Within r2SCAN meta-GGA, monoclinic RaHfSe₃ (space group C2/m) (elements: metals) is found to have a lowest antisite pair formation energy of 3.98 eV. Within a fit to the RPA's screening (on r²SCAN's bands), α-bismuth(III) oxide (space group P2₁/c) is found to have an inverse screening length of 1.29 Å⁻¹. Within HSEsol, triclinic LiMg₇Hg₂₃BS₃₂ (space group P1) is found to have a volumetric mass density of 6.39 g/cm^3 and a formation energy ΔEcp relative to the most competing phases of 36 meV atom⁻¹. C15 HfZn2 (space group Fd-3m) was studied in r2SCAN meta-GGA, where its calculated electronic band gap equals 0.0 eV. In experiments on HfZn2 (Fd-3m), the band gap is 0 eV (cubic Laves, MgCu2 type, a metal, no gap). triclinic Mg₃ZnBeTe₅ (space group P1) was studied in a search for surface states (r²SCAN+rVV10) (remark: may differ on a face or cut of like energy), where its calculated energy range of the band gap covered by surface states equals 0.12 eV, its calculated band gap narrowing due to occupied surface states equals 0.00 eV and its calculated extent of unoccupied surface states into the band gap equals 0.12 eV. Within r2SCAN meta-GGA, hexagonal Li₈HfO₆ (space group P6₃cm) is found to have a modulus of elasticity in shear of 45 GPa and a tensile modulus of 113 GPa. tetragonal ThPd₂Si₂ (space group I4/mmm) was studied in r2SCAN meta-GGA, where its volumetric mass density equals 9.32 g/cm^3, its formation energy ΔEcp relative to the most competing phases equals -78 meV atom⁻¹, its cohesive energy per atom equals 5.66 eV/atom and its density of states at the Fermi level equals 0.42 per eV per atom. triclinic Ba₂PdH₄ (space group P1) was studied in r²SCAN+rVV10, where its volumetric mass density equals 5.12 g/cm^3, its formation energy ΔEcp relative to the most competing phases equals 19 meV atom⁻¹ and its cohesive energy per atom equals 3.23 eV/atom. Within r²SCAN+rVV10, the rhombohedral TlYO₂ (0001) surface (space group R-3m) is found to have an ionization energy of 5.2 eV. The (21-1) surface of monoclinic CoSb2 (space group P21/c) (no spin) was studied in r2SCAN meta-GGA, where its surface energy per unit area equals 0.9 J/m2. monoclinic CaVO(PO₄) (space group C2/c) was studied in r²SCAN+U (remark: the magnetic order is undecided), where its total magnetic moment per atom equals 0.0 μB per atom. Within r²SCAN+rVV10, monoclinic Y₄ScN₅ (space group C2/m) is found to have an average volume per atom of 14 Å^3/atom.